Simulation summary

Experiment gives PtAl2 (Fm-3m) a = 5.922 Å (cubic). Calculations on CaF2-type platinum dialuminide with DFT-r2SCAN yield a lattice constant a of 5.905 Å.
With r2SCAN+rVV10, we obtain for wurtzite GaN co-doped with Zn (33.3% of cation sites) and Nb (16.7% of cation sites) (cell and ions relaxed to zero stress, single Ga24Zn16Nb8N48 SQS cell) a cell volume per cation of 23.93 Å^3, an axial ratio c/a of 1.597 and a mean wurtzite u value of 0.3815.
With DFT-r2SCAN, we obtain for oxygen vacancy near the a-SiO2/a-InGaZnO4 interface (model 2) (a-SiO2 side, 1.8 Å from interface 2, local coordination 1 In + 1 Si) (remark: one site in one model; a metastable level in HSE06; the same calculation in HSE06 missed its lab check) a +1/0 CTL referenced to the VBM of amorphous InGaZnO4 of 1.48 eV.
With r2SCAN+rVV10, we obtain for a free-standing (111) film of 8 cation layers cut from monoclinic (P21/c) HfO2 (with 4 H2O taken up on each face per 49 Å² cell) (remark: not checked against measurements) a surface stress along the 7.26 Å cell edge (tensile positive) of 1.29 N/m, a tension-positive surface stress at right angles to the cell's 7.26 Å side of -0.54 N/m and an abs. shear surface stress (along the 7.26 Å cell axis) of 0.32 N/m.
With r2SCAN+rVV10, we obtain for free-standing monolayer GeS (puckered) (remark: such values missed their lab check) an absolute valence band edge energy on the vacuum scale of -5.34 eV.
With CCSD(T)//ωB97X-D3(BJ), we obtain for the formation of the NH3⁺/YCl3⁻ ion pair in electron collisions with free YCl3(NH3) molecules (remark: not checked against measurements) a thermochemical threshold at 0 K of 10.08 eV.
With DFT-HSE06, we obtain for a regular Si-Si bond with added S near the interface of SiO2 on Si(001) (model 2) (1.9 Å into the Si from interface 1) (remark: one site in one model; one charge is only metastable; this method missed its lab check) a (+2/+1) charge transition level above the Si VBM of -0.11 eV.
Calculations on Y-substituted polar orthorhombic HfO2 with Y on 6.25% of cation sites and 1.56% of the O sites vacant to compensate it ((001) epitaxial film, -3% biaxial strain, alloy modeled by one Hf30Y2O63 SQS) with r2SCAN+rVV10 yield an average Born effective charge of Y of 4.00 e, an average Born effective charge of Hf of 5.18 e and an average Born effective charge of O of -2.59 e.
With HSE06 on r2SCAN geometries, we obtain for an O atom (bonded to 2 In and 2 Zn; 3.68 Å from the defect) at an O vacancy holding one H (charge +1; as H on metal; the missing O was bonded to 3 In and 1 Zn; nearest metals Zn at 1.8 Å, In at 2.2 Å, In at 2.3 Å, In at 2.5 Å and Zn at 3.0 Å) in amorphous InGaZnO4 (remark: such values missed their lab check; a learned potential made the glass) a NQCC C_Q for ¹⁷O of -3.11 MHz.
Calculations on polar orthorhombic (Pca21) HfO2 with Gd on 12.5% of the cation sites, Si on 6.25% of the cation sites and compensating vacancies on 3.12% of the O sites (stress-free, one quasi-random Hf26Gd4Si2O62 cell, single domain, axis 1 the long one and 3 along the polarization as counted from fluorite) with DFT-PBEsol (remark: not checked against measurements; the polar phase is strongly distorted; functionals disagree widely) yield a piezoelectric coefficient d33 of -63.1 pm/V and an effective d33,f of a film clamped by its substrate, along c of -36.90 pm/V.
With r2SCAN on r2SCAN+rVV10 geometries, we obtain for a free-standing (001) slab of polar orthorhombic (Pca21) Hf0.5Zr0.5O2 with 6 cation layers (c-axis polarization, Hf and Zr occupying alternate planes, 1×2 lateral cell, adsorbed OH⁻ on the positive face and H⁺ on the negative face, each at a coverage of 1 per 53 Å²) (remark: not checked against measurements; sensitive to the arrangement of H) a vacuum level of the positively polarized surface relative to the negatively polarized surface of 1.03 eV.
With PBEsol ΔSCF on r2SCAN+rVV10 geometries, we obtain for a C atom (bonded to O and Co, and to Ni of the surface) of intact adsorbed CoCp(CO)2 on clean NiSi(010) surface (indexed in Pnma with b as the shortest axis) (adsorption density 0.89 nm⁻²) (remark: its lab check passed, but had no case like this; the thin slab distorts; the surface is metastable, as it has a lower form; partly dissociated, with a bond stretched by over 18%; a bond of the surface opens) a C 1s binding energy (referenced to the Fermi level, calibrated to one measured line) of 285.94 eV.
Calculations on gaseous BCl2(OtBu) (name: (tert-butoxy)dichloroborane) with PBE0-D3(BJ)//ωB97X-D3(BJ) (remark: not checked against measurements; the ion is at best metastable) yield a negative-ion vertical detachment energy of 1.41 eV.
With ωB97X-D3(BJ), we obtain for gaseous Zn(CF3) (name: (trifluoromethyl)zinc) a zero-point energy of 0.344 eV, a smallest harmonic wavenumber of 164 cm⁻¹ and a maximum harmonic wavenumber ν̃_max of 1094 cm⁻¹.
With rev-vdW-DF2//r2SCAN+rVV10, we obtain for HF adsorbed on AlN(0001), with NH2 on three in four of the top Al atoms and NH3 on the rest (coverage 1.00 per nm², reacted: split into F (on Al) and H (on N), 1 F-H bond opened) (remark: not checked against measurements; the slab has an unscreened polarization field; other products may be lower) a reactive adsorption energy relative to the gas-phase molecule (negative = exothermic) of -1.58 eV.
Calculations on the reaction CH2CHCHC* → CHCHCHC* + H* on NbSi2(10-12) with non-spin-polarized r2SCAN+rVV10//rev-vdW-DF2 in VASP (remark: the same calculation in rev-vdW-DF2 missed its lab check; these minima needn't be the lowest) yield a forward barrier height from the neighbouring reactant-side minimum to the transition state of 0.698 eV and an activation energy for the back reaction from the local minimum just after the saddle point of 0.972 eV.